{"compound": "AlCdSbSe", "space_group": "R3m", "system": "-3% biaxial strain in the (0001) plane", "method": "GGA-PBEsol", "lowest Γ-point phonon frequency excluding acoustic modes (imaginary reported as negative) [cm-1]": 39.21}
{"compound": "CaCu2Te2", "space_group": "P-3m1", "method": "BEEF-vdW", "average volume per atom [Å³/atom]": 25.0}
{"compound": "AsCa₄ClSe₂", "space_group": "I4/mmm", "method": "GGA-PBEsol", "lowest Γ-point phonon frequency excluding acoustic modes (imaginary reported as negative) [cm-1]": 84.74}
{"compound": "CdMg₂Pt₃Zn₂", "space_group": "Immm", "method": "GGA-PBEsol", "lowest Γ-point phonon frequency excluding acoustic modes (imaginary reported as negative) [cm-1]": 72.77}
{"compound": "Cu₂HgS₂SeSiTe", "space_group": "Cm", "system": "-0.5% uniaxial strain along [100]", "method": "SevenNet-l3i5 (machine-learned potential)", "average volume per atom [Å³/atom]": 22.8}
{"compound": "AgBiO2", "space_group": "P21/m", "method": "HSE", "calculated min. direct gap [eV]": 2.976}
{"compound": "Ag₁₀AuPt", "space_group": "Fmmm", "system": "-1.5% biaxial strain in the (100) plane", "method": "r2SCAN+SOC", "D(E) averaged from about 0.4 eV below to about 0.4 eV above E_F [states/eV per atom]": 0.263}
{"compound": "Ba₂FHI₂", "space_group": "P4̄m2", "system": "+1.6% uniaxial strain along [110], other dimensions held", "method": "GGA-PBEsol", "ε(0)": 10.1}